DFT results

Within PBEsol, La4Ga3Sn [Pmm2] is found to have a DOS near E_F (about ±0.2 eV) of 1.008 states/eV per atom.

TiCoNi [I4mm] (at 7.5 GPa) was studied in MS-B86bl, where its DOS near E_F (about ±0.2 eV) equals 0.554 states/eV per atom, its Fermi velocity averaged over the Fermi surface equals 2.616 10⁵ m/s, its near-E_F spin polarization equals 17.52 % and its maximum local spin moment equals 1.226 Bohr magnetons.

Within r2SCAN, NbPt2Al5 [I4/mmm] is found to have a DOS near E_F (about ±0.2 eV) of 0.386 states/eV per atom, a G_Hill of 71.19 GPa, an E_Hill of 183.8 GPa, a C11 of 227.2 GPa, a C12 of 85.39 GPa and a C13 of 115.3 GPa.

NbSiSe [P4/nmm] (+1.6% biaxial strain in the (001) plane) was studied in LDA, where its DOS near E_F (about ±0.2 eV) equals 0.460 states/eV per atom.

Within PBEsol, MgTiNi4 [F-43m] (on the lattice of MgZrNi4) is found to have a DOS near E_F (about ±0.2 eV) of 0.779 states/eV per atom, a G_Hill of 68.67 GPa, an E_Hill of 175.9 GPa, a C11 of 202.2 GPa, a C12 of 99.84 GPa and a C44 of 83.60 GPa.

TiTaO4 [I-4m2] was studied in r2SCAN, where its DOS near E_F (about ±0.2 eV) equals 0.380 states/eV per atom, its near-E_F spin polarization equals 82.39 % and its maximum local spin moment equals 0.681 Bohr magnetons.

Within vdW-DF2, BaSrIrMg [R3m] is found to have a DOS near E_F (about ±0.2 eV) of 0.721 states/eV per atom.

Within PBEsol, AlB4NSb4 [R3m] (at 5 GPa) (remark: doubtful: it relaxed to a cell whose proportions differ from the given one's by over 8%) is found to have a DOS near E_F (about ±0.2 eV) of 0.331 states/eV per atom.

Nb5Ta [P-62m] (on the lattice of Hf5Ta) was studied in LAK, where its DOS near E_F (about ±0.2 eV) equals 1.676 states/eV per atom.

Within r2SCAN, Ag3Cu5 [P2/m] (-1.5% biaxial strain in the (001) plane) (remark: doubtful: the k-mesh, or the interpolation on it, may be too coarse) is found to have a DOS near E_F (about ±0.2 eV) of 0.277 states/eV per atom.

Within HSE12, Co2Ga2Sn [P-3m1] is found to have a DOS near E_F (about ±0.2 eV) of 0.394 states/eV per atom, a G_Hill of 64.37 GPa, an E_Hill of 169.4 GPa, a C11 of 245.9 GPa, a C12 of 109.4 GPa and a C13 of 90.97 GPa.

Ni3Cu [Pmm2] was studied in PBEsol, where its DOS near E_F (about ±0.2 eV) equals 1.445 states/eV per atom, its Fermi velocity averaged over the Fermi surface equals 1.892 10⁵ m/s, its near-E_F spin polarization equals -71.04 %, its maximum local spin moment equals 0.507 Bohr magnetons, its magnetocrystalline anisotropy energy (MAE, easy axis positive) equals -0.030 meV per atom and its uniaxial magnetocrystalline anisotropy constant K_u (positive for easy axis) equals -0.454 MJ/m³.

Within HSE06, Nb2VSiGe5 [C2] is found to have a DOS near E_F (about ±0.2 eV) of 0.340 states/eV per atom.

Ca2MgAu4Ga3 [P-4m2] was studied in r2SCAN, where its DOS near E_F (about ±0.2 eV) equals 0.432 states/eV per atom.

Within LDA, Re2SSeTe2 [R3m] is found to have a DOS near E_F (about ±0.2 eV) of 0.839 states/eV per atom.

Mn8Sn [I4/mmm] (+2% uniaxial strain along [001], other dimensions held) was studied in r2SCAN+SOC, where its DOS near E_F (about ±0.2 eV) equals 1.046 states/eV per atom.